First-principles data

r2SCAN+rVV10 run on t-ZrO2:Fe (P42/nmc) with 6.25% Fe on the cation sublattice and 1.56% charge-compensating V_O on the O sublattice, unstressed, disorder represented by a single Zr30Fe2O63 quasirandom cell (remark: the cell is held, and may deform if free) finished: mean Born effective charge of Fe = 3.56 e, mean Born effective charge of Zr = 5.43 e, mean Born effective charge of O = -2.70 e
r2SCAN+rVV10 run on polar Pca2₁ phase of ZrO2 with 12.5 cat.% Fe and compensating vacancies on 3.12% of O sites, unstressed, disorder represented by a single Zr28Fe4O62 quasirandom cell finished: mean Born effective charge of Fe = 3.67 e, mean Born effective charge of Zr = 5.36 e, mean Born effective charge of O = -2.66 e
r2SCAN+rVV10 run on P21/c monoclinic phase of HfO2 with Fe dopants at 12.5% of cation sites and charge-neutralizing O vacancies at 3.12% of sites, unstressed, disorder represented by a single Hf28Fe4O62 quasirandom cell finished: mean Born effective charge of Fe = 3.65 e, mean Born effective charge of Hf = 5.13 e, mean Born effective charge of O = -2.55 e
r2SCAN+rVV10 run on P21/c monoclinic phase of HfO2 with Fe dopants at 18.8% of cation sites and charge-neutralizing O vacancies at 4.69% of sites, unstressed, disorder represented by a single Hf26Fe6O61 quasirandom cell (remark: an electronic state is unsure) finished: mean Born effective charge of Fe = 3.59 e, mean Born effective charge of Hf = 5.14 e, mean Born effective charge of O = -2.54 e